DFT results

Compound	Method	Remark	ΔE_ads (negative for stable adsorption) [eV]	Energy of formation from CH4(g) and H2(g) [eV]
cyclo[CH2CH2CH2CH2CH2CH2CH2CH2] adsorbed on Ir(211)	RPBE//rev-vdW-DF2	the same calculation in rev-vdW-DF2 missed its lab check	0.32	7.12